Task: estimate the r2SCAN+rVV10 result for the (10-10) surface of ScAl2 (P63/mmc) (13.8 Å film).
Answer: work function 3.73 eV

Task: estimate the PET-OMat-S (machine-learned potential) result for Pt5Al (P-62m).
Answer: compression modulus 221 GPa

Task: estimate the DFT-HSE06 result for Fe₄ZnGa (C2/m) (remark: doubtful: it includes the strain energy of another functional's geometry).
Answer: formation energy from the elements -0.02 eV/atom

Q: What does DFT-r2SCAN give for a neutral Y vacancy in YCuIn5 (P4/mmm) (28-atom cell)?
A: The average displacement of first-nearest-neighbor atoms away from the defect site is -0.098 angstrom and the maximum host-atom displacement is 0.107 angstrom.

Task: estimate the r2SCAN+D4 result for Li replacing Si (Li_Si) (site 3 of 5) in 15R-silicon carbide (1 out of 35).
Answer: total spin moment per cell 3 μ_B and largest atomic spin magnetic moment 0.371 μ_B

Task: estimate the N12 result for LuCuSi (P6₃/mmc).
Answer: calculated bandgap energy 0.00 eV

Q: What does DFT-r2SCAN give for a (11-20)-oriented YCuS₂ surface (P3m1) (film thickness 7.7 Å)?
A: The EA is 2.69 eV.

Task: estimate the DFT-HSE06 result for La2PdCuGe2 (P-6m2).
Answer: near-Fermi-level density of states (DOS, window half-width ≈ 0.2 eV) 0.320 states/eV per atom